First-principles data

At the mBJ level, PbCd2S3 [Cc] (Cc order) shows a CBM effective mass of 0.87 m0.

At the GGA-PBEsol level, double perovskite LiSr2ReO6 [Fm-3m] (+3% uniaxial strain along [111]) shows an atomic volume of 12 Å³/atom.